We ran HSE06+BSE on Be2F3I (Cm) and found that its lowest direct exciton binding energy is 1.511 eV, its lowest dipole-allowed exciton energy is 4.762 eV and its 589 nm refractive index with excitonic contributions included is 1.645.

When AgPdHf2 (P4/mmm) is calculated with DFT-HSE06 (remark: doubtful), the D(E) averaged from about 0.2 eV below to about 0.2 eV above EF is 0.832 states/eV per atom and the avg. Fermi velocity vF is 4.146 10⁵ m/s.

When Cu4CdZnO6 (Pmm2) is calculated with DFT (LDA), the cell volume per atom is 10.1 Å3/atom.

We ran DFT (LDA) on TiSi2-type TiGe2 and found that its lowest zone-centre optic mode frequency (negative when imaginary) is 92.59 cm⁻¹.

When TaW2MoP4 (P-6m2) is calculated with mBEEF, the formation energy from the elements is -0.51 eV per atom.

When Zn2Mg2La (I4/mmm) (using the SrMg2Zn2 cell parameters) is calculated with DFT-HSE06, the D(E) averaged from about 0.2 eV below to about 0.2 eV above EF is 0.666 states/eV per atom.

When Zn3MgSe3Te (Pmm2) is calculated with DFT-HSE06, the theoretical direct gap Eg,dir is 2.263 eV.

When L12 MnPd3 (Pm-3m) is calculated with WC, the theoretical band gap Eg is 0.00 eV.